Computed values

Q: What does r²SCAN give for Y3ZrN4 [Cmmm]?
A: The equilibrium crystal shape (ECS) elongation is 1.03, the degree of flatness of the equilibrium particle shape is 1, the ⟨γ⟩_Wulff is 1.225 J m-2, the formation energy ΔEf for a 5 nm crystallite is -1.812 eV per atom and the sphericity Ψ of the equilibrium particle shape is 0.81.